With PBEsol, we obtain for Ba2RhVO6 (Fm-3m, no. 225) (remark: without LO-TO splitting) an ω_max(Γ) of 708 cm^-1. Calculations on TaMo3S4Se4 (P3m1, no. 156) with GFN1-xTB (tight binding) (remark: doubtful: it relaxed to a cell whose proportions differ from the given one's by over 8%; without LO-TO splitting) yield an ω_max(Γ) of 396 cm^-1. With PBEsol, we obtain for SrPdSb (P-6m2, no. 187) (remark: without LO-TO splitting) an ω_max(Γ) of 197 cm^-1. Calculations on TaRhNi (P6_3/mmc, no. 194) with r²SCAN (remark: without LO-TO splitting) yield an ω_max(Γ) of 273 cm^-1. With r²SCAN, we obtain for Ba2BeN2 (I4/mmm, no. 139) (+1.5% strain along the [100] axis, no transverse cell relaxation) (remark: without LO-TO splitting) an ω_max(Γ) of 1182 cm^-1. With SevenNet-l3i5 (machine-learned potential), we obtain for LuAuO2 (P63/mmc) (remark: without LO-TO splitting) an ω_max(Γ) of 618 cm^-1. Calculations on Li2BaSiO4 (I-42m, no. 121) with SevenNet-l3i5 (machine-learned potential) (remark: without LO-TO splitting) yield an ω_max(Γ) of 831 cm^-1. Calculations on Mg8Cu2AlZn (P422, no. 89) ([001] axis strained uniaxially by +0.5%) with r²SCAN (remark: without LO-TO splitting) yield an ω_max(Γ) of 310 cm^-1. Calculations on Nb2MoSi6 (C222, no. 21) with PET-OMAD-S (machine-learned potential) (remark: without LO-TO splitting) yield an ω_max(Γ) of 400 cm^-1. With r²SCAN, we obtain for PdSbAs (Pmn21) (-0.8% biaxial strain in the (001) plane) (remark: without LO-TO splitting) an ω_max(Γ) of 226 cm^-1. With HSE12s, we obtain for MnSnAl (P42/mmc) (on the lattice of MnGaAl) (remark: doubtful; without LO-TO splitting) an ω_max(Γ) of 346 cm^-1. With r²SCAN, we obtain for Zr5Co (P4/mmm, no. 123) (remark: without LO-TO splitting) an ω_max(Γ) of 206 cm^-1.